Computed values

Formula & Symmetry & Functional & Result \\
\hline
tripotassium tetracyanocuprate & R3c, No. 161 & HSE06 & theoretical VBM–CBM gap 5.6 eV \\
Hg6GeS8 & P-42m & r2SCAN+rVV10 & shear modulus of elasticity 14 GPa; Young modulus 38 GPa \\
Mo12Lu7GdO48 & P1, No. 1 & HSE06 & theoretical VBM–CBM gap 5.5 eV \\
Ag3VO4 & C2/c & r2SCAN+rVV10, without spin-orbit coupling, averaged at 300 K, over all directions & mean hole effective mass m_h* 1.36 m_0 \\
Sc3Lu3Gd10O24 & R-3, No. 148 & r2SCAN & incompressibility 152 GPa \\
tricalcium diphosphide & R-3c, No. 167 & HSE06 & theoretical smallest valence-to-conduction band separation at the same k-point 2.19 eV \\
ordered Hg0.5Cd0.25Zn0.25S & I-42m, No. 121 & HSE06 & theoretical smallest valence-to-conduction band separation at the same k-point 1.37 eV \\
tin(II) tetraborate & P2/c, No. 13 & r2SCAN & volume per atom 11 Å³/atom \\